DFT results

According to rev-vdW-DF2, the band of the O-H stretch of hydrogen-bonded OH bonded to Si (2 modes per cell) at the reacting site after the step Hf-O-H* + SiH(NMe2)3 → Hf-O-SiH(NMe2)2* + HNMe2 (earlier: HfCl4 binds at O-H and loses Cl as HCl, then H2O replaces the grafted group's Cl with OH, releasing HCl (three times)) on α-cristobalite SiO<sub>2</sub>(101) surface with 4.9 single silanol groups per nm² (computational cell 1.6 nm² in area) (remark: such values missed their lab check in r2SCAN+rVV10; the product may have lower forms) has an intensity-weighted band centre (harmonic) of 3059 cm⁻¹.